DFT results

[r²SCAN] monoclinic Ac₂OsO₆ in P2₁/c: nearest neighbours (Os–O) = 1.89 Å, nearest neighbours (Ac–O) = 2.49 Å